Task: estimate the DFT-PBEsol result for In3LiAs2Te2 [P-4m2].
Answer: lowest optical phonon at the zone centre (negative if imaginary) 33.87 cm⁻¹

Q: What does PET-OMAD-S (machine-learned potential) give for calcium tin selenide (CaSnSe2) [R-3m]?
A: The shear modulus (Hill average) is 28.40 GPa, the Young's modulus (Hill average) is 71.92 GPa, the elastic constant C11 is 83.62 GPa, the elastic constant C12 is 26.74 GPa, the elastic constant C13 is 40.28 GPa and the elastic constant C33 is 80.52 GPa.